Calculated properties

HSE06 predicts that a vacant C site near the SiO2/4H-SiC interface, SiO2 on both polar faces (0.6 Å into the 4H-SiC from interface 2, the C face, (000-1), of 4H-SiC against SiO2, at a site bonded to 4 Si) (remark: one site in one model; the defect moves or rebonds away from this site) has a net spin magnetic moment in charge state +2 of 0.00 μ_B and a closest Si–Si distance across the vacancy at charge +2 of 3.10 Å.
HSE06 gives (C_O + F) near the a-SiO2/a-InGaZnO4 interface (model 2) (2.0 Å into the amorphous InGaZnO4 from interface 1) (remark: one site in one model) a net spin magnetic moment in charge state +3 of 0.00 μ_B.
HSE06 gives a regular Si-Si bond with added F near the interface of SiO2 on Si(001) (0.2 Å into the amorphous SiO2 from interface 2) (remark: one site in one model; the passivant doesn't stay bonded at the defect) a net spin magnetic moment in charge state -1 of 0.00 μ_B, a shortest interatomic distance from the F atom to a bonded neighbour, Si, charge state -1 of 1.672 Å and an IAO partial charge on F (charge state -1) of -0.59 e.